Calculations on ordered Al0.25Ga0.75N (Cm, no. 8) with r2SCAN meta-GGA yield a mean electron effective mass of 0.22 m_e.
With r2SCAN meta-GGA, we obtain for Na2KSbS4 (I-42m, no. 121) (remark: doubtful) a mean electron effective mass of 0.93 m_e.
With DFT-LDA, we obtain for HgCdMg3SSe4 (Pm, no. 6) a mean electron effective mass of 0.09 m_e.
With RPBE, we obtain for ReK2I4Cl2 (I4/mmm, no. 139) (remark: doubtful) a mean electron effective mass of 0.99 m_e.
With DFT-LDA, we obtain for a two-dimensional structure of Sn4SSe2Te (Pm, no. 6) (2 layers) a mean electron effective mass of 0.16 m_e.
Calculations on VLi3S4 (P-43m, no. 215) with DFT (PBEsol) yield a mean electron effective mass of 2.17 m_e.
Calculations on VLaN2F2 (Imma, no. 74) with PW91 yield a mean electron effective mass of 1.91 m_e.
Calculations on In4SrBa3O10 (P1, no. 1) with DFT (PBE) yield a mean electron effective mass of 0.25 m_e.
With AM05, we obtain for Ca2RbCs4As3 (I4/mmm, no. 139) a mean electron effective mass of 0.20 m_e.
With r2SCAN meta-GGA, we obtain for HgIn2Se4 (C2) a mean electron effective mass of 0.12 m_e.
With r2SCAN meta-GGA, we obtain for Al4PAs3 (Amm2) a mean electron effective mass of 0.30 m_e.
Calculations on a two-dimensional structure of PbS with DFT (PBEsol) yield a mean electron effective mass of 0.15 m_e.
Calculations on cubic In2ZnS4 (Fd-3m, no. 227) with PBE+D3(BJ) yield a mean electron effective mass of 0.12 m_e.
Calculations on MoSeTe (P6_3mc, no. 186) with PBE+D3(BJ) yield a mean electron effective mass of 0.49 m_e.
Calculations on SnGeSi2O8 (P-1, no. 2) with DFT-LDA yield a mean electron effective mass of 0.33 m_e.
Calculations on ordered SnSe1.25S0.75 (Cm, no. 8) with vdW-DF2 yield a mean electron effective mass of 0.45 m_e.
Calculations on rock-salt RbF (Fm-3m) with PBE+D3 yield a mean electron effective mass of 0.48 m_e.
With PBE+D3(BJ), we obtain for a two-dimensional structure of Ga3TlGe4Te4 (Cm, no. 8) (1 layer) a mean electron effective mass of 0.05 m_e.
With LDA (VWN), we obtain for a two-dimensional structure of rhombohedral InSe (2 layers) a mean electron effective mass of 0.14 m_e.
With DFT (PBE), we obtain for YAlTaNbO8 (P2) a mean electron effective mass of 3.86 m_e.
Calculations on a sheet of rhombohedral Bi2Se3 (R-3m) (1 layer) with PBE+D3(BJ) yield a mean electron effective mass of 0.11 m_e.
With PBE+D3, we obtain for In3GaAl4P6As2 (Pm) (remark: doubtful) a mean electron effective mass of 0.14 m_e.
Calculations on a sheet of WMo3S8 (Cm) (2 layers) with PBE+D3(BJ) yield a mean electron effective mass of 0.90 m_e.
Calculations on LuLa3O6 (Cm, no. 8) with DFT (PBE) yield a mean electron effective mass of 1.30 m_e.